Simulation summary

ZrHfPb2 [Pmma] / DFT (PBE) / density of states within about 0.4 eV of the Fermi level: 0.495 states/eV per atom
WReTe4 [Pm] / PBE+D3(BJ) / density of states within about 0.4 eV of the Fermi level: 0.396 states/eV per atom
ZrTa3Nb4N8 [P3m1], biaxially strained by +1% in the (0001) plane, cell otherwise fixed / rev-vdW-DF2 / density of states within about 0.4 eV of the Fermi level: 0.240 states/eV per atom
magnesiocoulsonite (MgV2O4) / DFT-LDA (remark: not the ground state; doubtful) / density of states within about 0.4 eV of the Fermi level: 0.697 states/eV per atom / spin polarisation near the Fermi level: 68.50 %
iron [I4/mmm], +1.6% isotropic strain within the (001) plane / DFT-LDA / density of states within about 0.4 eV of the Fermi level: 1.535 states/eV per atom / largest spin moment on one atom: 1.224 μB [measured: unstrained Fe (fcc, Fm-3m): ordered moment = 0.7 μB (for Fe, metastable fcc phase)]
NbMo2WS8 [Imm2] / PBE+D3(BJ) (remark: doubtful) / density of states within about 0.4 eV of the Fermi level: 0.230 states/eV per atom
cobalt disulfide [Pa-3], under 1.5 GPa / DFT (PBE) / density of states within about 0.4 eV of the Fermi level: 0.537 states/eV per atom / spin polarisation near the Fermi level: 30.60 % / largest spin moment on one atom: 0.745 μB [measured: CoS2 (pyrite type, Pa-3) at ambient pressure: ordered moment = 0.9 μB (for Co, neutron diffraction and NMR)]
CrNbN2 [Fd-3m] / AM05 / density of states within about 0.4 eV of the Fermi level: 0.536 states/eV per atom / spin polarisation near the Fermi level: 17.32 % / largest spin moment on one atom: 2.179 μB
Ba3ZrOsO7 [I4mm] / r2SCAN+rVV10 / density of states within about 0.4 eV of the Fermi level: 0.178 states/eV per atom / spin polarisation near the Fermi level: -44.25 % / largest spin moment on one atom: 0.959 μB
YDy3Ni4Sb4 [P-43m], at 12 GPa / DFT (PBEsol) / density of states within about 0.4 eV of the Fermi level: 1.490 states/eV per atom / spin polarisation near the Fermi level: -93.43 % / largest spin moment on one atom: 4.821 μB
HfTiTa2Si8 [Pm], -3.6% isotropic strain within the (001) plane / r2SCAN meta-GGA / density of states within about 0.4 eV of the Fermi level: 0.369 states/eV per atom / energy relative to the unstrained cell: 46.17 meV/atom / mean in-plane stress, positive in tension: -14.17 GPa
GaTa [Cmmm] / DFT (PBEsol) / density of states within about 0.4 eV of the Fermi level: 0.434 states/eV per atom